{"compound": "Fe₅Pt₃", "space_group": "Cmmm, orthorhombic", "system": "substitutional Cu on the Pt site (next to 8 Fe and 4 Pt), 1 in 12", "method": "r2SCAN", "density of states within about 0.4 eV of the Fermi level [states/eV per atom]": 0.631, "spin polarisation near the Fermi level [%]": -58.03, "net spin moment of the cell [μB]": 64.76, "largest spin moment on one atom [μB]": 3.187}
{"compound": "beta-zirconium monosilicide", "system": "substitutional In on the Si site, 1 in 12", "method": "HISS", "density of states within about 0.4 eV of the Fermi level [states/eV per atom]": 0.241}
{"compound": "Zr₂VAl₃", "space_group": "R3̄m, rhombohedral", "method": "rMS-RPBEl", "density of states within about 0.4 eV of the Fermi level [states/eV per atom]": 0.854}
{"compound": "HfPt₆Al", "space_group": "P4/mmm, tetragonal", "method": "HISS", "density of states within about 0.4 eV of the Fermi level [states/eV per atom]": 0.368}